Calculated properties

| compound | system | method | remark | activation free energy at 25 °C (largest rise from the reactants or any earlier minimum) [kJ mol⁻¹] |
|---|---|---|---|---|
| scission of the Si–N bond of Si(NH2)2–NH in the SiNx ring cluster Si(NH2)2NH(SiH2NH)3 by HF accompanied by H3O⁺ in aqueous solution | 3 further explicit waters, etchant at 1 mol/L, its parts already together, an alternative to the lowest path found, associative path | r²SCAN-D4/SMD//B3LYP-D4 | this method missed its lab check; the vibrations don't confirm a saddle; ωB97M-V's Si-N barriers are far below those from measured etch rates | 60.5 |